Calculated properties

Task: estimate the r2SCAN with HSE06 band edges result for W on Nb's site in Ba2AlNbO6 (Fm-3m) (remark: further charges may be stable).
Answer: donor level (+/0) above E_v 3.80 eV, donor level (+/0) below E_c 0.69 eV, acceptor level (0/-) above E_v 4.14 eV, acceptor level (0/-) below E_c 0.34 eV, double acceptor level (-/2-) above E_v 4.35 eV and double acceptor level (-/2-) below E_c 0.14 eV

Q: What does r2SCAN + SOC give for SrMnAsF (P4/nmm, No. 129)?
A: The orbital magnetic moment of manganese with spins along c is 0.017 Bohr magnetons and the m_orb(Mn) for M ∥ a is 0.014 Bohr magnetons.

Q: What does r2SCAN+rVV10 give for Hg3SiS2F6 (P-3m1, No. 164)?
A: The electric field gradient V_zz at Hg is -66.9 ×10²¹ V/m², the η of the EFG at Hg is 0.29, the absolute value of the nuclear quadrupole coupling constant of mercury is 626 MHz, the Hg NQR frequency ν_NQR (highest line) is 317 MHz and the electric field gradient V_zz at Si is 0.21 ×10²¹ V/m².

Q: What does r2SCAN with HSE06 band edges give for the Ge_Al defect in BaAl2Ge2O8 feldspar (crystallographic site 8f, atomic coordinates (0.08, 0.13, 0.53))?
A: The zero-phonon line energy E_ZPL for capture of a hole by the defect with charge -1 is 4.49 eV, the relaxation energy for hole capture in charge state -1 is 1.88 eV, the ⟨ħω⟩ (h⁺ capture, initial q = -1) is 46 meV, the lower bound on the Huang–Rhys factor S for hole capture in charge state -1 is 40.5, the ΔE_b (classical, nonradiative hole capture, q = -1) is 0.91 eV and the luminescence peak if a centre of charge -1 captures a hole radiatively is 2.61 eV.

Task: estimate the hybrid DFT (HSE06) result for the V_Br defect in potassium hexabromoselenate (P4/mnc, No. 128) (Wyck. 8h, x/a = 0.21, y/b = 0.3, z/c = 0).
Answer: donor level (+/0) above E_v 1.28 eV, donor level (+/0) below E_c 1.20 eV, acceptor level (0/-) above E_v 1.67 eV and acceptor level (0/-) below E_c 0.81 eV

Q: What does HSE06 + SOC give for free carriers (electrons) in silicon dicarbodiimide (Pn-3m, No. 224)?
A: The Seebeck coefficient (1e+18 cm⁻³ doping, 900 K) is -807 uV/K, the Seebeck coefficient (1e+19 cm⁻³ doping, 900 K) is -609 uV/K, the Seebeck coefficient (1e+20 cm⁻³ doping, 900 K) is -410 uV/K and the Seebeck coefficient (1e+21 cm⁻³ doping, 900 K) is -214 uV/K.

Task: estimate the r2SCAN + SOC result for triiron silicide (P4/mmm, No. 123).
Answer: orbital magnetic moment of silicon with spins along c -0.002 Bohr magnetons and m_orb(Si) for M ∥ a -0.003 Bohr magnetons

Q: What does r2SCAN with HSE06 band edges give for the Pr_i defect in NaPrO2 (I41/amd, No. 141) (defect formation energy minimized over growth conditions) (remark: further charges may be stable)?
A: The E_form (E_F at midgap) is -0.64 eV.

Q: What does r2SCAN+rVV10 give for the Sb(01-12)/1L-SnS2 junction?
A: The out-of-plane spacing between the 2D layer and the electrode is 3.154 Å and the vacuum level (VL) shift due to the added sheet is 0.922 eV.

Q: What does HSE06 + SOC give for BaHgS2 (Pmc21, No. 26)?
A: The S_undoped(900 K) is -768 uV/K.

Task: estimate the r2SCAN with HSE06 band edges result for Mg-site vanadium in Mg6CdZnO8 (P4/mmm, No. 123) (1b site (0, 0, 0.5)).
Answer: zero-phonon line energy E_ZPL for capture of a hole by the defect with charge 0 1.88 eV

Q: What does DFT (r2SCAN) give for Li3RhH4 (Cmcm, No. 63) (T = 300 K)?
A: The median mean free path of heat-carrying phonons is 13 nm.